Simulation summary

According to PBEsol+SOC, orthorhombic MgCdCo2O4 (Cmmm) has a density of states within about 0.2 eV of the Fermi energy of 1.039 states/eV per atom, a largest atomic spin magnetic moment of 2.539 μB and a highest atom-resolved orbital moment m_L in absolute value of 0.164 μB.

According to PET-MAD-S 1.6+D3(BJ) (machine-learned potential), rhombohedral HgGa4As4Se (R3m) (uniaxially strained by +1.2% along [1-100]) has a strain energy per atom of 0.903 meV per atom and a tension-positive uniaxial stress of 1.045 GPa.

According to HSE06, tetragonal TaAg3 (P4/nmm) has a calculated E_g of 0.00 eV.

At the SevenNet-0 (machine-learned potential) level, hexagonal Ba3Mg3In2Ga (P-62m) (+3% biaxial strain parallel to (11-20), zero out-of-plane strain) shows a strain energy per atom of 8.630 meV per atom and a mean in-plane stress (negative in compression) of 1.363 GPa.

At the PBEsol level, rhombohedral Co2Pt2Ni3 (R-3m) (uniaxially strained by -2.4% along [1-100]) shows a lattice parameter along the a axis of 2.562 angstrom, a c of 43.44 angstrom, a mass per unit volume of 13.57 g/cm3, an average distance from each atom to its closest neighbor of 2.473 angstrom, a shortest Pt–X distance (X in the first shell) of 2.562 angstrom and a distance from Pt to its farthest first-shell neighbor of 2.642 angstrom.

At the r2SCAN level, tetragonal FeCo8 (I4/mmm) (+2% uniaxial deformation along [110], cell otherwise fixed) shows a density of states within about 0.2 eV of the Fermi energy of 0.675 states/eV per atom, an electron spin polarization in an energy window around E_F of -62.11 % and a largest atomic spin magnetic moment of 2.904 μB.

At the PBEsol level, FeB-type TiSi (Pnma) shows a calculated E_g of 0.00 eV. In experiments on it, the band gap is 0 eV (metallic, no gap).

At the HSE06+D3 level, monoclinic TiSn2PtSe8 (P2/m) (at the lattice parameters of ZrSn2PtSe8) shows a calculated E_g of 0.69 eV.